Calculated properties

Cd5S3SeTe [R3m] by HSE06 → calculated electronic band gap 0.70 eV
K4IBr2Cl [I4/mmm] by PBE0 → calculated electronic band gap 5.79 eV
ordered AgBr0.5Cl0.5 [P4/mmm] by RPBE → calculated electronic band gap 0.81 eV
VBr3, sheet by HSE06 (remark: doubtful: the cells may be in different spin or electronic states, so their differences needn't come from the stated change) → calculated electronic band gap 2.51 eV